Calculated properties

r2SCAN with spin–orbit coupling run on lanthanum manganese silicide (LaMn2Si2) (I4/mmm, no. 139) finished: orbital moments (spins along c, Mn) = 0.007 μB, orbital moments (spins along a, Mn) = 0.010 μB
r2SCAN with spin–orbit coupling run on VFeCoZn intermetallic (F-43m, no. 216) finished: orbital moments (spins along c, Fe) = 0.047 μB, orbital moments (spins along a, Fe) = 0.044 μB
r2SCAN with spin–orbit coupling run on Zn2MnN3 (Cmc21) finished: orbital moments (spins along c, Mn) = -0.014 μB
r2SCAN with spin–orbit coupling run on hafnium iron arsenide (HfFeAs) (Pnma, no. 62) finished: orbital moments (spins along b, Hf) = -0.013 μB, orbital moments (spins along a, Hf) = -0.012 μB
r2SCAN with spin–orbit coupling run on zinc indium chromium sulfide (ZnInCrS4) (Imma, no. 74) finished: orbital moments (spins along a, Cr) = -0.018 μB, orbital moments (spins along c, Cr) = -0.018 μB
r2SCAN with spin–orbit coupling run on zirconium iron silicide (Zr6FeSi2) (P-62m, no. 189) finished: orbital moments (spins along c, Fe) = 0.044 μB
r2SCAN with spin–orbit coupling run on FeNi2Rh3 intermetallic (Cmmm, no. 65) finished: orbital moments (spins along c, Fe) = 0.055 μB, orbital moments (spins along a, Fe) = 0.064 μB
r2SCAN with spin–orbit coupling run on Rh2MnSi (P4/mmm) finished: orbital moments (spins along c, Mn) = 0.013 μB, orbital moments (spins along a, Mn) = 0.016 μB
r2SCAN with spin–orbit coupling run on cobalt chromium nitride (CoCrN2) (R3m, no. 160) finished: orbital moments (spins along c, Co) = 0.049 μB
r2SCAN with spin–orbit coupling run on V4Mn5Ru (P4/mmm) finished: orbital moments (spins along c, Ru) = 0.096 μB, orbital moments (spins along a, Ru) = 0.045 μB
r2SCAN with spin–orbit coupling run on rhombohedral CrI3 finished: orbital moments (spins along c, I) = 0.021 μB, orbital moments (spins along a, I) = 0.021 μB
r2SCAN with spin–orbit coupling run on Sc6FeSn2 intermetallic (P-62m, no. 189) finished: orbital moments (spins along c, Fe) = 0.047 μB, orbital moments (spins along a, Fe) = 0.048 μB